Relaxed structures from a DFT study of Be on B's site next to Be on B's site in BN (F-43m)

They can include metastable forms and reference structures, such as a clean host or a free molecule. Learned potentials proposed many of the starting structures, and made any amorphous part.

The perfect supercell (128 B and 128 N atoms), relaxed in HSEsol:
256
Lattice="-7.1687 7.1687 7.1687 7.1687 -7.1687 7.1687 7.1687 7.1687 -7.1687" pbc="T T T"
B 7.168 5.376 -5.376
B 5.376 7.169 -5.376
N 4.48 4.48 -4.48
N 8.064 4.48 -4.48
N 6.272 6.273 -4.48
N 4.48 8.065 -4.48
B 3.584 3.584 -3.584
B 7.168 3.584 -3.584
B 5.376 5.376 -3.584
B 3.584 7.169 -3.584
N 4.48 2.688 -2.688
N 8.064 2.688 -2.688
N 2.688 4.48 -2.688
N 6.272 4.48 -2.688
N 4.48 6.273 -2.688
N 2.688 8.065 -2.688
B 3.584 1.792 -1.792
B 7.168 1.792 -1.792
B 10.752 1.792 -1.792
B 1.792 3.584 -1.792
B 5.376 3.584 -1.792
B 8.96 3.584 -1.792
B 3.584 5.376 -1.792
B 7.168 5.376 -1.792
B 1.792 7.169 -1.792
B 5.376 7.169 -1.792
B 3.584 8.961 -1.792
B 1.792 10.753 -1.792
N 0.895 0.896 -0.896
N 4.48 0.896 -0.896
N 8.064 0.896 -0.896
N 11.648 0.896 -0.896
N 2.688 2.688 -0.896
N 6.272 2.688 -0.896
N 9.856 2.688 -0.896
N 0.896 4.48 -0.896
N 4.48 4.48 -0.896
N 8.064 4.48 -0.896
N 2.688 6.273 -0.896
N 6.272 6.273 -0.896
N 0.895 8.065 -0.896
N 4.48 8.065 -0.896
N 2.688 9.857 -0.896
N 0.895 11.649 -0.896
B -0.001 0 0
B 3.584 0 0
B 7.168 0 0
B 10.752 0 0
B 1.792 1.792 0
B 5.376 1.792 0
B 8.96 1.792 0
B -0.001 3.584 0
B 3.584 3.584 0
B 7.168 3.584 0
B 1.792 5.376 0
B 5.376 5.376 0
B -0.001 7.169 0
B 3.584 7.169 0
B 1.792 8.961 0
B -0.001 10.753 0
N 0.895 -0.896 0.896
N 4.48 -0.896 0.896
N 8.064 -0.896 0.896
N 11.648 -0.896 0.896
N -0.897 0.896 0.896
N 2.688 0.896 0.896
N 6.272 0.896 0.896
N 9.856 0.896 0.896
N 0.896 2.688 0.896
N 4.48 2.688 0.896
N 8.064 2.688 0.896
N -0.897 4.48 0.896
N 2.688 4.48 0.896
N 6.272 4.48 0.896
N 0.896 6.273 0.896
N 4.48 6.273 0.896
N -0.897 8.065 0.896
N 2.688 8.065 0.896
N 0.895 9.857 0.896
N -0.897 11.649 0.896
B 3.584 -1.792 1.792
B 7.168 -1.792 1.792
B 10.752 -1.792 1.792
B 1.792 0 1.792
B 5.376 0 1.792
B 8.96 0 1.792
B -0.001 1.792 1.792
B 3.584 1.792 1.792
B 7.168 1.792 1.792
B 10.752 1.792 1.792
B -1.793 3.584 1.792
B 1.792 3.584 1.792
B 5.376 3.584 1.792
B 8.96 3.584 1.792
B -0.001 5.376 1.792
B 3.584 5.376 1.792
B 7.168 5.376 1.792
B -1.793 7.169 1.792
B 1.792 7.169 1.792
B 5.376 7.169 1.792
B -0.001 8.961 1.792
B 3.584 8.961 1.792
B -1.793 10.753 1.792
B 1.792 10.753 1.792
N 4.48 -2.688 2.688
N 8.064 -2.688 2.688
N 2.688 -0.896 2.688
N 6.272 -0.896 2.688
N 9.856 -0.896 2.688
N 0.895 0.896 2.688
N 4.48 0.896 2.689
N 8.064 0.896 2.688
N -0.897 2.688 2.688
N 2.688 2.688 2.688
N 6.272 2.688 2.688
N 9.856 2.688 2.688
N -2.689 4.48 2.688
N 0.896 4.48 2.688
N 4.48 4.48 2.688
N 8.064 4.48 2.688
N -0.897 6.273 2.688
N 2.688 6.273 2.688
N 6.272 6.273 2.688
N -2.689 8.065 2.688
N 0.896 8.065 2.688
N 4.48 8.065 2.688
N -0.897 9.857 2.688
N 2.688 9.857 2.688
B 3.584 -3.584 3.585
B 7.168 -3.584 3.585
B 1.792 -1.792 3.585
B 5.376 -1.792 3.585
B 8.96 -1.792 3.585
B -0.001 0 3.585
B 3.584 0 3.585
B 7.168 0 3.585
B -1.793 1.792 3.585
B 1.792 1.792 3.585
B 5.376 1.792 3.585
B 8.96 1.792 3.585
B -3.585 3.584 3.585
B -0.001 3.584 3.585
B 3.584 3.584 3.585
B 7.168 3.584 3.585
B -1.793 5.376 3.585
B 1.792 5.376 3.585
B 5.376 5.376 3.585
B -3.585 7.169 3.585
B -0.001 7.169 3.585
B 3.584 7.169 3.585
B -1.793 8.961 3.585
B 1.792 8.961 3.585
N 4.48 -4.48 4.481
N 8.064 -4.48 4.481
N 2.688 -2.688 4.481
N 6.272 -2.688 4.481
N 0.895 -0.896 4.481
N 4.48 -0.896 4.481
N 8.064 -0.896 4.481
N -0.897 0.896 4.481
N 2.688 0.896 4.481
N 6.272 0.896 4.481
N -2.689 2.688 4.481
N 0.896 2.688 4.481
N 4.48 2.688 4.481
N 8.064 2.688 4.481
N -4.481 4.48 4.481
N -0.897 4.48 4.481
N 2.688 4.48 4.481
N 6.272 4.48 4.481
N -2.689 6.273 4.481
N 0.896 6.273 4.481
N 4.48 6.273 4.481
N -4.481 8.065 4.481
N -0.897 8.065 4.481
N 2.688 8.065 4.481
B 7.168 -5.376 5.377
B 5.376 -3.584 5.377
B 3.584 -1.792 5.377
B 7.168 -1.792 5.377
B 1.792 0 5.377
B 5.376 0 5.377
B -0.001 1.792 5.377
B 3.584 1.792 5.377
B 7.168 1.792 5.377
B -1.793 3.584 5.377
B 1.792 3.584 5.377
B 5.376 3.584 5.377
B -3.585 5.376 5.377
B -0.001 5.376 5.377
B 3.584 5.376 5.377
B 7.168 5.376 5.377
B -5.377 7.169 5.377
B -1.793 7.169 5.377
B 1.792 7.169 5.377
B 5.376 7.169 5.377
N 6.272 -4.48 6.273
N 4.48 -2.688 6.273
N 2.688 -0.896 6.273
N 6.272 -0.896 6.273
N 0.895 0.896 6.273
N 4.48 0.896 6.273
N -0.897 2.688 6.273
N 2.688 2.688 6.273
N 6.272 2.688 6.273
N -2.689 4.48 6.273
N 0.896 4.48 6.273
N 4.48 4.48 6.273
N -4.481 6.273 6.273
N -0.897 6.273 6.273
N 2.688 6.273 6.273
N 6.272 6.273 6.273
B 5.376 -5.377 7.169
B 3.584 -3.584 7.169
B 1.792 -1.792 7.169
B 5.376 -1.792 7.169
B -0.001 0 7.169
B 3.584 0 7.169
B -1.793 1.792 7.169
B 1.792 1.792 7.169
B 5.376 1.792 7.169
B -3.585 3.584 7.169
B -0.001 3.584 7.169
B 3.584 3.584 7.169
B -5.377 5.376 7.169
B -1.793 5.376 7.169
B 1.792 5.376 7.169
B 5.376 5.376 7.169
N 4.48 -4.48 8.065
N 2.688 -2.688 8.065
N 0.895 -0.896 8.065
N 4.48 -0.896 8.065
N -0.897 0.896 8.065
N 2.688 0.896 8.065
N -2.689 2.688 8.065
N 0.895 2.688 8.065
N 4.48 2.688 8.065
N -4.481 4.48 8.065
N -0.897 4.48 8.065
N 2.688 4.48 8.065
B 3.584 -1.792 8.961
B 1.792 0 8.961
B -0.001 1.792 8.961
B 3.584 1.792 8.961
B -1.793 3.584 8.961
B 1.792 3.584 8.961
N 2.688 -0.896 9.857
N 0.895 0.896 9.857
N -0.897 2.688 9.857
N 2.688 2.688 9.857
B 1.792 -1.792 10.753
B -0.001 0 10.753
B -1.793 1.792 10.753
B 1.792 1.792 10.753
N 0.895 -0.896 11.649
N -0.897 0.896 11.649

A periodic cell (126 B, 2 Be and 128 N atoms, charge -1, net moment 1 μB), relaxed in HSEsol:
256
Lattice="-7.1687 7.1687 7.1687 7.1687 -7.1687 7.1687 7.1687 7.1687 -7.1687" pbc="T T T"
B 7.176 5.367 -5.366
B 5.381 7.161 -5.368
N 4.476 4.476 -4.475
N 8.13 4.512 -4.511
N 6.274 6.267 -4.473
N 4.483 8.063 -4.475
B 3.584 3.581 -3.58
Be 7.105 3.576 -3.575
B 5.369 5.374 -3.56
B 3.58 7.171 -3.579
B 7.169 7.162 -3.582
B 5.377 8.959 -3.581
N 4.468 2.688 -2.688
N 8.225 2.688 -2.687
N 4.463 6.286 -2.682
N 8.064 6.271 -2.689
N 6.271 8.064 -2.686
N 6.214 4.528 -2.629
B 3.584 1.796 -1.795
Be 7.105 1.801 -1.8
B 10.763 1.789 -1.788
B 1.791 3.586 -1.79
B 5.356 3.606 -1.77
B 8.991 3.589 -1.787
B 3.572 5.385 -1.784
B 7.149 5.373 -1.789
B 5.371 7.169 -1.787
B 3.581 8.963 -1.79
N 0.895 0.896 -0.896
N 4.476 0.901 -0.9
N 8.13 0.865 -0.864
N 11.657 0.891 -0.891
N 2.681 2.691 -0.893
N 9.883 2.686 -0.881
N 0.893 4.482 -0.894
N 4.445 4.499 -0.877
N 8.065 4.479 -0.898
N 2.677 6.281 -0.891
N 6.267 6.285 -0.882
N 4.477 8.069 -0.893
N 2.687 9.859 -0.896
N 0.896 11.648 -0.895
N 6.214 2.747 -0.848
B 0.002 -0.002 0.002
B 3.587 0.007 -0.006
B 7.176 0.01 -0.01
B 10.759 -0.006 0.006
B 1.792 1.794 0
B 5.369 1.816 -0.002
B 8.969 1.784 0.002
B -0.001 3.584 0.001
B 3.572 3.592 0.009
B 7.149 3.587 -0.003
B 1.786 5.381 0.005
B 5.366 5.383 0.007
B 8.954 5.371 -0.005
B 3.578 7.173 0.004
B 7.163 7.17 0.002
B 1.788 8.965 0.006
B 0 10.751 0.008
N 0.899 -0.893 0.893
N 4.485 -0.89 0.891
N 8.068 -0.899 0.9
N 11.654 -0.902 0.902
N -0.894 0.893 0.9
N 2.688 0.899 0.896
N 6.274 0.903 0.891
N 9.872 0.893 0.909
N 0.894 2.688 0.899
N 4.463 2.694 0.91
N 8.064 2.687 0.895
N 2.677 4.485 0.905
N 6.267 4.494 0.909
N 9.856 4.477 0.895
N 0.892 6.274 0.898
N 4.473 6.279 0.903
N 8.06 6.271 0.895
N 2.687 8.068 0.898
N 0.895 9.858 0.898
N -0.895 11.642 0.902
B 3.59 -1.786 1.787
B 7.17 -1.791 1.791
B 10.756 -1.799 1.799
B 1.795 0.001 1.791
B 5.381 0.008 1.785
B 8.964 -0.001 1.794
B 0.001 1.79 1.795
B 3.58 1.797 1.795
B 7.169 1.794 1.786
B 10.758 1.789 1.798
B -1.791 3.583 1.794
B 1.787 3.587 1.798
B 5.371 3.589 1.793
B 8.956 3.58 1.788
B -0.005 5.375 1.791
B 3.578 5.38 1.797
B 7.163 5.378 1.794
B 1.786 7.174 1.798
B 5.376 7.17 1.794
B -0.02 8.959 1.796
B 3.593 8.962 1.788
B 1.8 10.761 1.792
N -0.954 9.798 2.641
N 4.488 -2.684 2.684
N 8.064 -2.688 2.689
N 2.703 -0.884 2.685
N 6.275 -0.893 2.686
N 9.856 -0.897 2.692
N 0.896 0.895 2.689
N 4.483 0.901 2.687
N 8.065 0.897 2.688
N -0.896 2.687 2.691
N 2.683 2.689 2.694
N 6.271 2.69 2.688
N 9.856 2.687 2.689
N 0.892 4.481 2.691
N 4.477 4.483 2.693
N 8.061 4.478 2.688
N -0.902 6.26 2.675
N 2.687 6.274 2.692
N 6.272 6.275 2.692
N 0.896 8.067 2.691
N 4.486 8.064 2.688
N 2.714 9.859 2.674
B 3.594 -3.581 3.581
B 7.169 -3.584 3.584
B 1.8 -1.791 3.576
B 5.38 -1.788 3.582
B 8.96 -1.792 3.587
B 3.59 0.005 3.582
B 7.169 0.003 3.583
B 1.789 1.792 3.586
B 5.377 1.795 3.583
B 8.958 1.793 3.584
B -0.002 3.586 3.586
B 3.581 3.586 3.587
B 7.167 3.583 3.583
B 10.75 3.582 3.583
B -1.798 5.376 3.58
B 1.788 5.382 3.589
B 5.378 5.375 3.587
B 8.955 5.371 3.582
B -0.02 7.172 3.583
B 3.593 7.164 3.586
B -1.813 8.939 3.563
B 1.823 8.956 3.58
N -0.954 8.017 4.422
N 4.488 -4.48 4.481
N 8.063 -4.48 4.481
N 2.714 -2.674 4.479
N 6.274 -2.687 4.479
N 9.85 -2.686 4.483
N 4.487 -0.891 4.478
N 8.062 -0.894 4.481
N 2.687 0.896 4.479
N 6.273 0.898 4.48
N 9.851 0.901 4.482
N -2.689 2.688 4.481
N 0.893 2.688 4.481
N 4.479 2.688 4.481
N 8.062 2.688 4.481
N -0.898 4.481 4.479
N 2.687 4.481 4.483
N 6.273 4.478 4.482
N 9.851 4.476 4.48
N -2.706 6.259 4.475
N 0.895 6.274 4.482
N 4.487 6.268 4.483
N 8.062 6.27 4.481
N 2.714 8.05 4.483
B 7.169 -5.377 5.377
B 5.379 -3.584 5.377
B 3.593 -1.787 5.376
B 7.168 -1.791 5.376
B 1.788 -0.005 5.373
B 5.378 0.001 5.375
B 8.955 0.005 5.38
B -0.002 1.79 5.376
B 3.581 1.791 5.375
B 7.167 1.793 5.379
B -1.791 3.587 5.374
B 1.789 3.585 5.376
B 5.377 3.582 5.379
B 8.958 3.583 5.377
B -3.589 5.374 5.372
B 0 5.384 5.375
B 3.59 5.371 5.38
B 7.169 5.374 5.379
B -1.8 7.171 5.353
B 1.8 7.168 5.385
B 5.38 7.165 5.38
N 6.274 -4.482 6.274
N 4.486 -2.688 6.273
N 2.687 -0.898 6.27
N 6.272 -0.898 6.269
N 0.892 0.895 6.27
N 4.477 0.893 6.269
N 8.061 0.899 6.274
N -0.896 2.689 6.271
N 2.683 2.687 6.268
N 6.271 2.686 6.274
N -2.685 4.482 6.268
N 0.896 4.481 6.272
N 4.483 4.475 6.274
N -4.481 6.274 6.27
N -0.895 6.278 6.266
N 2.703 6.26 6.276
N 6.275 6.269 6.276
B 5.38 -5.379 7.173
B 3.593 -3.585 7.174
B 5.376 -1.794 7.167
B 3.578 -0.004 7.165
B 7.163 -0.001 7.168
B -1.791 1.794 7.168
B 1.787 1.789 7.164
B 5.371 1.788 7.168
B -3.579 3.588 7.164
B 0.001 3.586 7.167
B 3.58 3.579 7.166
B -5.373 5.378 7.168
B -1.788 5.384 7.162
B 1.795 5.375 7.17
B 5.381 5.369 7.176
N 4.487 -4.483 8.07
N 6.272 -2.692 8.063
N 4.473 -0.903 8.058
N -0.897 0.9 8.067
N 2.677 0.892 8.057
N 6.267 0.882 8.053
N -2.682 2.691 8.06
N 0.894 2.688 8.063
N 4.463 2.683 8.051
N -4.466 4.484 8.053
N -0.894 4.483 8.062
N 2.688 4.477 8.066
B 3.578 -1.797 8.958
B 1.786 -0.005 8.957
B 5.366 -0.006 8.955
B -0.001 1.793 8.961
B 3.572 1.784 8.953
B -1.788 3.587 8.957
B 1.792 3.582 8.961
B 5.369 3.561 8.964
N 4.445 0.878 9.839
N 4.477 -2.693 9.855
N 2.677 -0.905 9.853
N 0.893 0.895 9.856
N -0.895 2.69 9.857
N 2.681 2.686 9.855
B 3.572 -0.008 10.745
B -0.001 -0.001 10.754
B -1.789 1.792 10.753
B 1.791 1.791 10.752
N 2.681 0.894 11.647
N -0.895 0.895 11.651
B 1.792 0 12.544

A periodic cell (126 B, 2 Be and 128 N atoms, charge -2), relaxed in HSEsol:
256
Lattice="-7.1687 7.1687 7.1687 7.1687 -7.1687 7.1687 7.1687 7.1687 -7.1687" pbc="T T T"
N 6.273 8.062 -6.271
B 7.175 5.376 -5.377
B 5.379 7.161 -5.37
N 4.486 4.472 -4.473
N 8.07 4.494 -4.494
N 6.278 6.269 -4.476
N 4.496 8.059 -4.463
B 3.592 3.576 -3.575
B 7.192 3.579 -3.577
B 5.385 5.366 -3.575
B 3.589 7.161 -3.58
B 7.171 7.164 -3.581
B 5.378 8.954 -3.581
N 4.479 2.683 -2.684
N 8.118 2.74 -2.738
N 2.689 4.475 -2.681
N 6.276 4.479 -2.683
N 4.483 6.269 -2.681
N 2.688 8.062 -2.686
N 4.478 9.853 -2.689
B 3.592 1.79 -1.791
B 10.743 1.81 -1.791
B 1.794 3.582 -1.789
B 5.382 3.579 -1.767
B 8.977 3.583 -1.809
B 3.583 5.376 -1.785
B 7.173 5.366 -1.787
B 1.791 7.17 -1.792
B 5.378 7.164 -1.788
B 3.582 8.958 -1.794
N 0.895 0.897 -0.896
N 11.649 0.896 -0.893
N 2.686 2.688 -0.893
N 9.906 2.74 -0.95
N 0.895 4.48 -0.896
N 4.465 4.494 -0.889
N 8.064 4.484 -0.896
N 2.683 6.276 -0.894
N 6.27 6.274 -0.892
N 0.895 8.066 -0.896
N 4.479 8.064 -0.895
N 2.686 9.855 -0.897
N 0.895 11.649 -0.896
N 6.222 2.74 -0.842
B -0.002 0.001 0
B 10.75 -0.004 0.021
B 1.793 1.793 0
B 5.384 1.809 -0.001
Be 8.953 1.78 -0.007
B 12.536 1.79 -0.001
B 3.583 3.587 0.006
B 7.15 3.583 0.018
B 10.745 3.579 -0.024
B 1.788 5.378 0.003
B 5.368 5.381 0.009
B 8.955 5.366 -0.005
B -0.001 7.169 0.001
B 3.579 7.172 0.004
B 7.166 7.165 0.002
B 1.79 8.961 0.002
B 0.002 10.75 0.003
N 0.897 -0.893 0.892
N 2.687 0.898 0.895
N 6.272 0.899 0.895
N 0.894 2.686 0.895
N 4.464 2.693 0.912
N 8.01 2.74 0.946
N 11.648 2.683 0.893
N 2.681 4.483 0.9
N 6.253 4.509 0.915
N 9.851 4.479 0.891
N 0.892 6.272 0.896
N 4.471 6.282 0.902
N 8.06 6.274 0.898
N 2.685 8.067 0.897
N 0.898 9.857 0.896
N -0.891 11.643 0.898
N 9.914 0.841 0.954
B 3.59 -1.786 1.786
B 7.177 -1.792 1.791
B 10.76 -1.8 1.801
B 1.795 0.003 1.788
B 5.386 0.009 1.781
B 8.98 -0.004 1.791
B -0.003 1.79 1.792
B 3.582 1.797 1.795
B 7.169 1.81 1.783
B 10.75 1.768 1.791
B 1.787 3.584 1.793
B 5.369 3.592 1.799
B 8.935 3.579 1.785
B -0.008 5.37 1.788
B 3.576 5.383 1.799
B 7.159 5.381 1.8
B 1.784 7.173 1.8
B 5.37 7.173 1.798
B 0 8.958 1.801
B 3.585 8.966 1.792
B -1.785 10.744 1.801
B 1.797 10.756 1.792
N 2.692 -0.887 2.68
N 6.277 -0.894 2.686
N 9.863 -0.914 2.707
N 0.896 0.896 2.688
N 4.48 0.9 2.688
N 8.067 0.896 2.69
N -0.898 2.684 2.687
N 2.682 2.688 2.693
N 6.256 2.693 2.703
N 9.852 2.683 2.688
N 0.891 4.474 2.684
N 4.47 4.487 2.698
N 8.057 4.494 2.703
N -0.905 6.254 2.671
N 2.682 6.275 2.691
N 6.266 6.282 2.697
N 0.892 8.065 2.688
N 4.479 8.068 2.689
N -0.894 9.852 2.689
N 2.703 9.862 2.674
B 3.59 -3.576 3.578
B 7.171 -3.585 3.584
B 1.8 -1.787 3.578
B 5.382 -1.786 3.578
B 8.967 -1.799 3.59
B 3.588 0.004 3.579
B 7.174 0.005 3.577
B 1.79 1.792 3.586
B 5.373 1.797 3.585
B 8.959 1.79 3.576
B -0.006 3.582 3.582
B 3.578 3.588 3.59
B 7.162 3.587 3.585
B 10.743 3.576 3.576
B -1.802 5.369 3.576
B 1.781 5.376 3.586
B 5.369 5.383 3.592
B 8.953 5.376 3.585
B -0.022 7.165 3.587
B 3.572 7.178 3.596
B 7.164 7.172 3.589
B -1.792 8.937 3.586
B 1.79 8.978 3.594
N -0.955 8.01 4.423
N 8.065 -4.482 4.482
N 2.705 -2.66 4.462
N 6.277 -2.685 4.477
N 0.899 -0.895 4.48
N 4.488 -0.887 4.476
N 8.066 -0.897 4.481
N -0.893 0.894 4.486
N 2.688 0.897 4.48
N 6.273 0.898 4.481
N 0.893 2.686 4.481
N 4.475 2.689 4.486
N 8.061 2.688 4.482
N -0.903 4.472 4.475
N 2.685 4.478 4.483
N 6.267 4.484 4.487
N 9.849 4.475 4.479
N -2.707 6.254 4.473
N 0.889 6.253 4.467
N 4.477 6.275 4.486
N 2.686 8.067 4.482
B 7.166 -5.376 5.378
B 5.376 -3.581 5.371
B 3.59 -1.787 5.368
B 7.17 -1.79 5.374
B 1.792 -0.004 5.376
B 5.38 0.003 5.373
B 0 1.79 5.378
B 3.582 1.792 5.378
B 7.168 1.793 5.375
B -1.796 3.582 5.373
B 1.789 3.586 5.379
B 5.374 3.584 5.381
B 8.957 3.582 5.374
B -3.59 5.37 5.37
B -0.006 5.377 5.372
B 3.582 5.377 5.387
B 7.165 5.378 5.38
B -5.377 7.17 5.377
B -1.791 7.165 5.356
B 1.77 7.164 5.398
B 5.368 7.173 5.384
Be 0.006 8.948 5.384
N 6.272 -4.481 6.27
N 4.494 -2.675 6.267
N 2.688 -0.895 6.269
N 6.276 -0.893 6.271
N 0.895 0.895 6.273
N 4.48 0.896 6.272
N -0.897 2.686 6.271
N 2.687 2.686 6.275
N 6.273 2.686 6.274
N -2.694 4.474 6.269
N 0.895 4.476 6.273
N 4.484 4.474 6.277
N -4.482 6.272 6.27
N -0.911 6.253 6.267
N 2.701 6.253 6.279
N 6.272 6.272 6.276
N 0.895 7.954 6.273
N -2.69 8.064 6.27
B 0.02 7.164 7.148
B 7.164 -3.587 7.166
B 5.376 -1.793 7.162
B 3.581 -0.005 7.165
B -1.792 1.792 7.168
B 1.79 1.79 7.168
B 5.376 1.79 7.171
B -3.585 3.584 7.165
B 0.001 3.586 7.167
B 3.586 3.582 7.173
B -5.375 5.378 7.166
B -1.792 5.376 7.159
B 1.796 5.378 7.174
B 5.38 5.37 7.176
B -3.578 7.173 7.162
N 6.27 -2.694 8.058
N 4.475 -0.9 8.058
N -0.898 0.897 8.066
N 2.682 0.894 8.061
N 6.27 0.893 8.064
N -2.685 2.689 8.06
N 0.896 2.686 8.065
N 4.481 2.684 8.066
N -4.477 4.484 8.059
N -0.895 4.478 8.063
N 2.693 4.472 8.071
N -2.687 6.275 8.06
N 0.901 6.253 8.079
N 4.497 6.254 8.073
B 5.367 -3.593 8.953
B 3.574 -1.802 8.952
B 1.787 -0.004 8.959
B 5.369 -0.007 8.958
B 0 1.792 8.96
B 3.58 1.785 8.958
B -1.788 3.588 8.956
B 1.795 3.582 8.964
N 4.463 0.89 9.841
N -2.681 4.487 9.848
N 4.472 -2.697 9.85
N 2.68 -0.9 9.853
N 0.894 0.896 9.858
N -0.892 2.689 9.853
N 2.688 2.684 9.859
N 0.899 4.474 9.862
B 3.579 -0.007 10.747
B -1.793 1.797 10.751
B 1.793 1.79 10.754
N 2.686 0.893 11.648
N -2.674 2.693 11.634
N 0.893 -0.892 11.654
N -0.897 0.899 11.651
